Simulation summary

hexagonal HfCo7 (P-6m2, #187) by MS-PBEl -> net moment 1.16 μB per atom [expt.: HfCo7 (hexagonal): saturation moment per atom 0.997 μB]
tetragonal WCr2PtC (P4/mmm, #123), (001)-plane biaxial strain: +0.5% by r2SCAN -> net moment 0.00 μB per atom
tetragonal CoNiAgAl3 (P4mm, #99) by LDA -> net moment 0.06 μB per atom
Mn6S3SeTe2 (Cm), on the lattice of Zn6S3SeTe2 by PBEsol (remark: doubtful: the cells may differ in a second way, such as a distortion that only some of them made, so their differences needn't come from the stated change) -> net moment 2.15 μB per atom